InGa2AlP4 in P3m1, Pb substituting for In, 1 in 4 | PET-OMat-S (machine-learned potential) | ΔE_sub 1.36 eV
SrCuGaSi2 in I-4m2, (100) surface, 8.5 Å film | DFT (PBEsol) | surface energy 0.88 J m⁻²
CdBr2 in P63mc, sheet, 1 layer | HSE06+D3 | energy of cleavage 0.14 J m⁻²
wurtz-stannite Cu2MnSiS4 | DFT (r2SCAN) | theoretical largest gap near E_F 1.238 eV | theoretical E_LUMO − E_HOMO 1.238 eV
β-GaSe in P63/mmc, Be substituting for Ga, 1 in 16 | r2SCAN+D3(BJ) | ΔE_sub 0.79 eV
ordered Mg0.5Hg0.5SiP2 in I-4, Ag-for-Hg substitution (Ag_Hg), 1 out of 5 | DFT (PBEsol) | ΔE_sub 0.64 eV
(11-20)-oriented CsCaSbBr6 surface in P312, 7.3 Å thick film | DFT (r2SCAN) | VBM depth below vacuum 6.93 eV
SnGeTe2 in Cm, (010) surface, 10.7 Å film | optPBE-vdW | VBM depth below vacuum 4.71 eV